Simulation summary

[hybrid DFT (HSE06)] HfZrO4 [P-1, No. 2], F_i center, an ordered alloy (remark: the guest may have taken a host atom's site): nearest-neighbour F–Hf distance, charge state +3 = 2.16 Å